Compound & Space group & Case & Method & Remark & Result \\
\hline
LiAgAlInS4 & I-4, #82 & +0.75% shear strain between [001] and [100] & r2SCAN meta-GGA & - & E(ε) − E(0) 0.109 meV/atom; shear component of the stress tensor 0.213 GPa \\
BaMgF4 (barium magnesium fluoride) & Cmcm, #63 & +1% uniaxial strain along [010] & r2SCAN meta-GGA & - & E(ε) − E(0) 0.105 meV/atom; uniaxial stress (+ tensile, − compressive) 0.763 GPa \\
CsRbK2Pt2Te4 & C2, #5 & +0.5% biaxial strain in the (010) plane & GGA-PBEsol & - & E(ε) − E(0) 0.350 meV/atom; ⟨σ∥⟩ (tension positive) 0.329 GPa \\
Ta2SnSe4 & Imm2, #44 & +2.4% biaxial strain in the (100) plane & SevenNet-0 (machine-learned potential) & - & E(ε) − E(0) 6.157 meV/atom; ⟨σ∥⟩ (tension positive) 1.579 GPa \\
Ti4Mn3Fe & I4/mmm & +0.8% uniaxial strain along [001] & SevenNet-0 (machine-learned potential) & - & E(ε) − E(0) 0.785 meV/atom; uniaxial stress (+ tensile, − compressive) 2.403 GPa \\
Ta2Co & I4/mcm, #140 & +1% biaxial strain in the (110) plane & PET-MAD-S 1.6 (machine-learned potential) & - & E(ε) − E(0) 2.934 meV/atom; ⟨σ∥⟩ (tension positive) 2.959 GPa \\
ZrAgZn & P-62m, #189 & +1.2% shear strain between [0001] and [1-100] & PET-MAD-S 1.6 (machine-learned potential) & - & E(ε) − E(0) 0.390 meV/atom; shear component of the stress tensor 0.549 GPa \\
La2Au4Zn2AlGa & C222, #21 & +5.4% shear strain between [100] and [010] & r2SCAN meta-GGA & - & E(ε) − E(0) 6.208 meV/atom; shear component of the stress tensor 1.740 GPa \\
Cu4HfZrSe6 & Pm, #6 & +1.6% uniaxial strain along [010] & PET-OMAD-S+D3(BJ) (machine-learned potential) & - & E(ε) − E(0) 1.605 meV/atom; uniaxial stress (+ tensile, − compressive) 1.672 GPa \\
LaAuGa6 & P4/mmm, #123 & +1.5% biaxial strain in the (001) plane & PET-OMAD-S (machine-learned potential) & - & E(ε) − E(0) 2.528 meV/atom; ⟨σ∥⟩ (tension positive) 1.403 GPa \\
Sn5C3Ge2 & P3m1, #156 & +3.38% shear strain between [1-100] and [11-20] & PET-OMAD-S (machine-learned potential) & - & E(ε) − E(0) 2.396 meV/atom; shear component of the stress tensor 1.120 GPa \\
Ti5TaSb2 & P-4m2 & -2% uniaxial strain along [001] & r2SCAN meta-GGA & - & E(ε) − E(0) 4.190 meV/atom; uniaxial stress (+ tensile, − compressive) -3.925 GPa \\
Ruddlesden-Popper strontium orthotitanate & I4/mmm, #139 & +3% shear strain between [110] and [001] & rigid-ion Morse (force field) & - & E(ε) − E(0) 1.893 meV/atom; shear component of the stress tensor 1.470 GPa \\
KAgPtF6 & P312, #149 & +2% biaxial strain in the (0001) plane, other dimensions held & PET-OMat-S (machine-learned potential) & - & E(ε) − E(0) 3.337 meV/atom; ⟨σ∥⟩ (tension positive) 1.361 GPa \\
Pt5Cu2Al7 & Cmmm & -2.4% biaxial strain in the (001) plane, other dimensions held & SOGGA & doubtful & E(ε) − E(0) 21.70 meV/atom \\
TbTe & Fm-3m & -2% biaxial strain in the (110) plane & MACE-MPA-0 (machine-learned potential) & - & E(ε) − E(0) 7.125 meV/atom; ⟨σ∥⟩ (tension positive) -2.017 GPa \\
Sr2SnO4 (strontium orthostannate) & P42/ncm, #138 & +3.6% biaxial strain in the (001) plane, other dimensions held & rigid-ion Morse (force field) & doubtful & E(ε) − E(0) 27.56 meV/atom; ⟨σ∥⟩ (tension positive) 7.289 GPa \\
Mg4S2SeTe & P3m1, #156 & +2% biaxial strain in the (0001) plane, other dimensions held & MACE-MPA-0 (machine-learned potential) & - & E(ε) − E(0) 6.663 meV/atom; ⟨σ∥⟩ (tension positive) 1.921 GPa \\
Sc5Ge3 & P63/mcm, #193 & +1.5% biaxial strain in the (0001) plane & GGA-PBEsol & - & E(ε) − E(0) 6.529 meV/atom; ⟨σ∥⟩ (tension positive) 3.454 GPa \\
TiCo2As2 & P-3m1 & +1.5% uniaxial strain along [1-100], other dimensions held & MACE-MPA-0 (machine-learned potential) & - & E(ε) − E(0) 2.208 meV/atom; uniaxial stress (+ tensile, − compressive) 3.089 GPa \\
ZrTiSe2S2 & P2/m, #10 & -0.75% biaxial strain in the (100) plane & r2SCAN+D3(BJ) & - & E(ε) − E(0) 1.416 meV/atom; ⟨σ∥⟩ (tension positive) -1.219 GPa \\
Cu2TiSe2Te & Imm2, #44 & -1.5% biaxial strain in the (001) plane & SevenNet-0 (machine-learned potential) & - & E(ε) − E(0) 0.971 meV/atom; ⟨σ∥⟩ (tension positive) -0.445 GPa \\
Lu3ScSb4 & Pm-3m, #221 & -3% uniaxial strain along [111] & PET-OMAD-S+D3(BJ) (machine-learned potential) & - & E(ε) − E(0) -0.448 meV/atom; uniaxial stress (+ tensile, − compressive) 0.187 GPa \\
ZrTi2Si2 & P4/mbm, #127 & -3% uniaxial strain along [001] & PET-OMat-S (machine-learned potential) & - & E(ε) − E(0) 6.081 meV/atom; uniaxial stress (+ tensile, − compressive) -4.065 GPa \\
Ca4RuO6 & R-3c, #167 & -2.4% uniaxial strain along [0001], other dimensions held & MACE-MPA-0 (machine-learned potential) & - & E(ε) − E(0) 6.057 meV/atom; uniaxial stress (+ tensile, − compressive) -6.376 GPa \\
Hf2Zr2Se7Te & Pm & +0.75% uniaxial strain along [100] & BEEF-vdW & - & E(ε) − E(0) 0.423 meV/atom; uniaxial stress (+ tensile, − compressive) 0.659 GPa \\
NaBaCoH6 & F-43m, #216 & +3.38% shear strain between [110] and [001] & r2SCAN meta-GGA & - & E(ε) − E(0) 0.512 meV/atom; shear component of the stress tensor 0.466 GPa \\
Ba2Pd6GaAs & R-3m & -1.5% uniaxial strain along [0001] & GGA-PBEsol & - & E(ε) − E(0) 1.041 meV/atom; uniaxial stress (+ tensile, − compressive) -1.048 GPa \\
MgCdZn2O4 & Pm, #6 & +1% biaxial strain in the (010) plane & MACE-MPA-0 (machine-learned potential) & - & E(ε) − E(0) 1.323 meV/atom; ⟨σ∥⟩ (tension positive) 1.603 GPa \\
In2PAs & Pm & +0.5% biaxial strain in the (100) plane & PET-OMAD-S (machine-learned potential) & - & E(ε) − E(0) 0.461 meV/atom; ⟨σ∥⟩ (tension positive) 0.541 GPa \\
Sc3HfCo4 & Pmmm, #47 & +1.5% biaxial strain in the (001) plane, other dimensions held & MACE-MPA-0 (machine-learned potential) & - & E(ε) − E(0) 6.062 meV/atom; ⟨σ∥⟩ (tension positive) 4.077 GPa \\
Bi2S3 (bismuth(III) sulfide) & Pccn, #56 & +0.8% biaxial strain in the (001) plane & r2SCAN meta-GGA & - & E(ε) − E(0) 0.402 meV/atom; ⟨σ∥⟩ (tension positive) 0.336 GPa \\